DFT results

Q: What does OFR2 give for Ag4AlGa3Se8 (space group C2)?
A: The average electron effective mass is 0.09 m_0.

Task: estimate the AM05 result for SnTiZrPb$_{3}$O$_{9}$ (space group No. 8) (ε$_{biax}$ = -0.5% in the (010) plane).
Answer: average electron effective mass 0.35 m_0